Simulation summary

## orthorhombic ZnBe2S3 [Fdd2, No. 43], self-localized hole
DFT-r2SCAN results
remark: no self-trapped carrier was found
self-trapping energy E_ST: 0.00 eV

## tetragonal AgHg2AlS4 [I-42m, No. 121], self-localized hole
DFT-r2SCAN results
remark: no self-trapped carrier was found
self-trapping energy E_ST: 0.00 eV

## rhombohedral Ti2Ru3As2 [R3m, No. 160], self-localized hole
DFT-r2SCAN results
remark: no self-trapped carrier was found
self-trapping energy E_ST: 0.00 eV

## triclinic ordered Ge0.1875Si0.8125 [P1, No. 1], self-localized electron
DFT-r2SCAN results
remark: no self-trapped carrier was found
self-trapping energy E_ST: 0.00 eV

## MgCoBO4 [Pnma], self-trapped hole
DFT-r2SCAN results
self-trapping energy E_ST: 0.47 eV
E_t − E_v: 1.01 eV
lattice distortion energy: 0.54 eV
hopping barrier: 0.11 eV

## Li2MgSi [P-43m], self-trapped hole
DFT-r2SCAN results
remark: no self-trapped carrier was found
self-trapping energy E_ST: 0.00 eV

## trigonal Sr2MgH6 [P-3m1, No. 164], self-localized electron
DFT-r2SCAN results
remark: no self-trapped carrier was found
self-trapping energy E_ST: 0.00 eV

## Lu3Ga5O12 garnet, self-localized electron
DFT-r2SCAN results
remark: no self-trapped carrier was found
self-trapping energy E_ST: 0.00 eV

## tetragonal ordered Hg0.5Cd0.25Zn0.25S [I-42m, No. 121], self-localized hole
DFT-r2SCAN results
remark: no self-trapped carrier was found
self-trapping energy E_ST: 0.00 eV

## perovskite CaSnO3, self-localized electron
DFT-r2SCAN results
remark: no self-trapped carrier was found
self-trapping energy E_ST: 0.00 eV

## tetragonal CsRb2CdH5 [I4/mcm, No. 140], self-localized hole
DFT-r2SCAN results
self-trapping energy E_ST: 0.23 eV
E_t − E_v: 0.93 eV
lattice distortion energy: 0.70 eV

## orthorhombic InAsS3 [Pnma, No. 62], self-localized electron
r²SCAN+rVV10 results
remark: no self-trapped carrier was found
self-trapping energy E_ST: 0.00 eV

## rock-salt BaS, self-localized electron
r²SCAN+rVV10 results
remark: no self-trapped carrier was found
self-trapping energy E_ST: 0.00 eV

## trigonal BaCu2GeS4 [P3_121, No. 152], self-localized electron
DFT-r2SCAN results
remark: no self-trapped carrier was found
self-trapping energy E_ST: 0.00 eV

## Hf2ZrPt4Sb4 [I-42m], self-trapped hole
DFT-r2SCAN results
remark: no self-trapped carrier was found
self-trapping energy E_ST: 0.00 eV

## trigonal Se, self-localized electron
r²SCAN+rVV10 results
remark: no self-trapped carrier was found
self-trapping energy E_ST: 0.00 eV